Simulation summary

B2 ScCd (Pm-3m) / RPBE + Boltzmann transport with electron-phonon scattering (remark: the same calculation in r2SCAN missed its lab check) / intrinsic (phonon-limited) resistivity ρ at 295 K: 19.3 micro-ohm cm / electron mean free path λ at 295 K, from the ρλ product and the phonon-limited resistivity: 6.20 nm
H2O on amorphous Si3N4 (4.3 F and 4.3 NH per nm²), undissociated, 0.86 molecules/nm² / HSE06-D3//r²SCAN+rVV10 (remark: not checked against measurements; one small patch, and a learned potential made the glass; the surface is metastable, as it has a lower form; at best metastable, as a reacted form is lower in r2SCAN+rVV10) / electronic adsorption energy ΔE_ads, exothermic negative: -0.60 eV
H2 on clean Pt(111), undissociated, 0.94 molecules/nm² / vdW-DF2 (remark: the same calculation in r2SCAN+rVV10 missed its lab check; at best metastable, as a reacted form is lower in r2SCAN+rVV10) / electronic adsorption energy ΔE_ads, exothermic negative: -0.06 eV
the gas-phase dissociative ionization e⁻ + HfCl3(acac) → HfCl3⁺ + acac + 2 e⁻, acac: acetylacetonato / PBE0-D3(BJ)//ωB97X-D3(BJ) (remark: not checked against measurements) / thermochemical threshold E_th(0 K): 13.22 eV